[PBEsol molecular dynamics] Si(100)-2×1 fully covered by Cl-Si-Si-Cl dimers, one impact of a neutral 25 eV Kr atom, incident along the normal, aimed at a point 0.1 Å from the highest Si atom, on a line that passes 0.75 Å from Cl 1.9 Å above the top and 0.10 Å from Si at the top, slab at 0 K (remark: not checked against measurements; one trajectory, not a mean): kinetic energy of the reflected Kr = 1.14 eV, share of its energy that the reflected Kr keeps = 4.5 %